SevenNet-l3i5 (machine-learned potential) gives Cr$_{2}$WMoN$_{4}$ (chromium tungsten molybdenum nitride) (No. 156) (-3% biaxial strain in the (0001) plane) a mean atomic volume of 9 Å3/atom.
PBEsol predicts that intermetallic FePt$_{2}$Cu (No. 47) (+1% uniaxial strain along [010]) has a mean atomic volume of 14 Å3/atom.